AM05 predicts that monoclinic Sc5Y3Sr4O16 (space group Pm, No. 6) (remark: doubtful: it includes the strain energy of another functional's geometry) has an energy of mixing from SrY2O4 and SrSc2O4 in the Pnma structure of 17.03 meV/atom.
AM05 predicts that orthorhombic ScY3Sr2O8 (space group Pmn21, No. 31) (remark: doubtful: it includes the strain energy of another functional's geometry) has an energy of mixing from SrY2O4 and SrSc2O4 in the Pnma structure of 8.056 meV/atom.